First-principles data

compound	case	method	remark	C_Q(⁷¹Ga) [MHz]
a-InGaZnO4 (cooling rate 270 K/ps)	Ga atom (bonded to 4 O; 3.31 Å from the defect) at an O vacancy (charge 0; the missing O was bonded to 2 In and 2 Zn; nearest metals In at 1.4 Å, Zn at 2.0 Å, Zn at 2.0 Å, Zn at 3.3 Å and Ga at 3.3 Å)	LAK on r2SCAN geometries	such values missed their lab check; a learned potential made the glass; the structure isn't a minimum in HSE06; includes a lasting rearrangement of the glass; the sign means little, as η is near 1	-12.9